Calculated properties

| Compound | System | Functional | Remark | Result |
|---|---|---|---|---|
| near-interface In vacancy at Al2O3 on In-terminated InP(001) | 0.2 Å deep in InP, measured from interface 1 (upper cation-terminated (001) face of InP against Al2O3), 3 O + 2 P neighbours | TASK | one site in one model; the defect moves or rebonds away from this site; includes a wider rearrangement of the stack; the same calculation in HSE06 missed its lab check | (+3/+1) charge transition level above the VBM of InP 0.67 eV |
| vacant As site close to the coherent, pseudomorphic In0.5Ga0.5As/InP(001) interface | distance into In0.5Ga0.5As from interface 1: 0.8 Å, first coordination shell of 1 Ga and 3 In | hybrid DFT (HSE06) | one site in one model; one charge is only metastable; not converged with the cell's size; this method missed its lab check | (-2/-3) charge transition level above the VBM of InP 1.70 eV; conduction band minimum of InP minus the (-2/-3) charge transition level -0.38 eV |